Computed values

Crystal	Case	Method	Remark	2D stress along the metal-oxygen chain axis (positive if tensile) [N/m]	2D stress along the halogen-bridged axis (positive if tensile) [N/m]
2D NbOBr2 (monolayer, NbOI2 prototype)	at +1% biaxial strain, relaxed from a polar start	r2SCAN	not checked against measurements	1.01	0.75
2D NbOI2 (monolayer, NbOI2 prototype)	at +2% strain along the metal-oxygen chain axis with the other axis held, relaxed from a polar start	PBEsol	not checked against measurements	1.57	0.11
2D NbOCl2 (monolayer, NbOI2 prototype)	at +4% strain along the metal-oxygen chain axis with the other axis held, relaxed from a polar start	LDA	not checked against measurements	3.77	0.28